DFT results

We ran N12 on a neutral Ni vacancy (site 3 of 5) in VNi14Ga in P4/mmm (32-atom cell) and found that its density of states within about 0.4 eV of the Fermi level is 1.465 states/eV per atom, its spin polarisation near the Fermi level is -27.34 %, its net spin moment of the cell is 7.505 μB and its largest spin moment on one atom is 0.564 μB.
We ran r²SCAN on neutral antisite yttrium on the magnesium sublattice (Y$_\text{Mg}$) in MgY$_2$N in P6$_3$/mmc (32-site supercell) and found that its density of states within about 0.4 eV of the Fermi level is 0.840 states/eV per atom.
We ran GGA-PBEsol on GdCdGa in P31m and found that its density of states within about 0.4 eV of the Fermi level is 0.740 states/eV per atom, its spin polarisation near the Fermi level is -55.88 % and its largest spin moment on one atom is 7.003 μB.
When Mo substituting for Mn (next to 12 Ni) in Mn2FeCo2Ni7 in P4mm (1 in 8) is calculated with GGA-PBEsol, the density of states within about 0.4 eV of the Fermi level is 1.063 states/eV per atom, the spin polarisation near the Fermi level is 2.77 %, the net spin moment of the cell is 55.5 μB and the largest spin moment on one atom is 3.194 μB.
We ran GGA-PBEsol on Ta$_4$Pt$_2$CoNiCu$_4$Al$_4$ in I$\bar{4}$2m and found that its density of states within about 0.4 eV of the Fermi level is 0.426 states/eV per atom and its energy of mixing from Ta2PtNiCu2Al2 and Ta2PtCoCu2Al2 in the P-4m2 structure is -0.314 meV/atom.
We ran r2SCAN+rVV10 on neutral antisite zirconium on the hafnium sublattice (Zr$_\text{Hf}$) in Co$_6$Hf$_2$ZrSi$_6$ in C2/m (30-site supercell) and found that its density of states within about 0.4 eV of the Fermi level is 0.475 states/eV per atom.
When Co2Zr3Si4 in C2/m is calculated with r2SCAN+rVV10, the density of states within about 0.4 eV of the Fermi level is 0.562 states/eV per atom.
We ran AM05 on Ba$_2$SrInO in P4/mmm and found that its density of states within about 0.4 eV of the Fermi level is 0.654 states/eV per atom.